DFT results

underdense amorphous InGaZnO$_4$ of density 5.53 g/cm³, Zn atom (bonded to 5 O; 3.97 Å from the defect) at interstitial H (charge -1; as a hydroxyl; nearest metals Ga at 2.3 Å, Ga at 2.4 Å, Ga at 3.0 Å, Ga at 3.0 Å and Ga at 3.1 Å) / DFT-r2SCAN (remark: such values missed their lab check; a learned potential made the glass; metals trap two of the electrons, and in HSE06 such forms are almost never as stable as charge +1; includes a lasting rearrangement of the glass; the sign means little, as η is near 1) / quadrupole coupling C_Q of ⁶⁷Zn 11.3 MHz / field-gradient asymmetry η 0.91